Within r2SCAN meta-GGA, Ga₄Cu₁₅Ge [P4/mmm, no. 123] is found to have an enthalpy of formation of -0.07 eV per atom.
The Os(Sn) defect in SnCa₇N₆ [Ibam, no. 72] was studied in r²SCAN, against HSE06's band edges, where its distance of the deepest charge transition level from the closer band edge equals 1.04 eV.
an Al₃₁ScSb₁₆P₁₆(210) slab [C2, no. 5] was studied in r2SCAN meta-GGA, where its surface energy σ equals 0.79 J/m².
SnMn₂MgO₆ [R3, no. 146] was studied in r²SCAN+U, where its magnetic moment equals 0.80 μ_B/atom.
NiAs-type NiTe [P6₃/mmc, no. 194] was studied in r²SCAN+rVV10, where its magnetic moment equals 0.00 μ_B/atom.
Within r2SCAN meta-GGA, arsenopyrite-type FeAsTe is found to have a shear modulus μ of 99 GPa and a modulus of elasticity of 232 GPa.
Cu₃As [Pm-3m, no. 221] was studied in r2SCAN meta-GGA, where its bulk modulus B0 equals 139 GPa.
a PtTiSi(210) slab [Pnma, no. 62] was studied in RPBE (remark: on (210), O next to Ti, H to Pt and Ti), where its RPBE activation energy for H₂O* dissociation equals 0.57 eV, its transition-state energy ETS for dissociative adsorption of H₂O with the RPBE functional equals -0.12 eV and its DFT-RPBE energy of side-by-side H₂O dissociation products equals -1.28 eV.
a MoNbB(130) slab [Cmcm, no. 63] was studied in DFT (PBEsol), where its vacuum work function equals 4.11 eV.
Within r2SCAN meta-GGA, Zn₅₆Mo₈F [F-43m, no. 216] (no spin) is found to have a calculated band gap of 0.00 eV.
Within r2SCAN meta-GGA, NbInS₂ [P-6m2, no. 187] is found to have a calculated band gap of 0.00 eV.
a Fe₄U₃Ge₄(121) slab [Immm, no. 71] was studied in r2SCAN meta-GGA, where its surface energy σ equals 1.34 J/m².
Within r2SCAN meta-GGA, ReU₂ [C2/m, no. 12] is found to have a magnetic moment of 0.00 μ_B/atom.
CdAl10O16 [R3m] was studied in r2SCAN meta-GGA, where its shear modulus μ equals 101 GPa and its modulus of elasticity equals 260 GPa.
The Feᵢ defect in WSe₂ [P6₃/mmc, no. 194] was studied in the study of a defect (r²SCAN+rVV10, against HSE06's band edges), where its ΔHf of the defect at EF = E_VBM + Eg/2 in its most favorable growth limit equals 2.52 eV and its midgap interstitial formation energy E_form relative to the elemental phase equals 2.52 eV.
GaSiO3 [P-31m] was studied in r2SCAN meta-GGA, where its average volume per atom equals 11.4 A^3/atom.